First-principles data

compound, symmetry, functional, plasma frequency [eV], rms Fermi velocity [×10⁵ m/s], resistivity times mean free path [×10⁻¹⁶ Ω m²], lowest plasma frequency [eV], highest plasma frequency [eV], resistivity times mean free path along best axis [×10⁻¹⁶ Ω m²]
V3MoFe2, P4/mmm, r2SCAN, 5.13, 4.26, 8.52, 5.12, 5.13, 8.36
Ti2FeNiIr2Al2, P-4m2, r2SCAN, 3.64, 4.12, 15.5, 2.98, 3.94, 13.3